CsCl-type MgAu, (110) surface plane, t_film = 16.1 Å
functional: PET-OMAD-S (machine-learned potential)
surface energy γ: 0.88 J/m^2

tetragonal Mg2SnSiN4 (I-4, no. 82), (100) surface plane, t_film = 4.7 Å
functional: PBE
surface energy γ: 1.54 J/m^2

C49 zirconium disilicide, (110) surface plane, t_film = 3.6 Å
functional: PBE
remark: doubtful: it includes the strain energy of another functional's geometry
surface energy γ: 1.89 J/m^2

rhombohedral InGaN2 (R-3m, no. 166), (11-20) surface plane, t_film = 4.7 Å
functional: optB88-vdW
remark: doubtful: it includes the strain energy of another functional's geometry
surface energy γ: 1.69 J/m^2

orthorhombic PbSnSTe (Pmmn, no. 59), (100) surface plane, t_film = 8.7 Å
functional: PBE
surface energy γ: 0.18 J/m^2

β-Bi2Pd, (100) surface plane, t_film = 5.0 Å
functional: RPBE
remark: doubtful: it includes the strain energy of another functional's geometry
surface energy γ: 0.48 J/m^2

tetragonal yttrium oxide fluoride (P4/nmm, no. 129), (100) surface plane, t_film = 7.6 Å
functional: LDA
remark: doubtful: it includes the strain energy of another functional's geometry
surface energy γ: 1.20 J/m^2

cubic PdAl2 (Fm-3m, no. 225), (111) surface plane, t_film = 13.7 Å
functional: LDA (VWN)
remark: doubtful: it includes the strain energy of another functional's geometry
surface energy γ: 1.27 J/m^2

trigonal TaNb2C3 (P-3m1, no. 164), (10-10) surface plane, t_film = 10.9 Å
functional: PBEsol
surface energy γ: 3.52 J/m^2

trigonal LuF3 (lutetium trifluoride) (P-3m1, no. 164), (11-20) surface plane, t_film = 3.9 Å
functional: PBE
surface energy γ: 0.15 J/m^2

LiCrRu2 (Fm-3m), (110) surface, 4.1 Å film
functional: MACE-MPA-0 (machine-learned potential)
surface energy γ: 1.73 J/m^2

Na3PN2O6 (Imm2), (010) surface, 5.2 Å film
functional: PBEsol
surface energy γ: 0.21 J/m^2